AuZn$_4$Ga (P4/mmm) by DFT (r2SCAN) -> formation energy -0.07 eV/atom
Cu2ZnGeSTe3 (Cm), Au substituting for Zn, 1 in 4 by DFT (r2SCAN) -> lattice constant a 8.234 Å, lattice constant b 8.312 Å, lattice constant c 7.091 Å, mean distance from the doped site to its 4 nearest neighbours 2.656 Å, change in volume per atom 0.334 %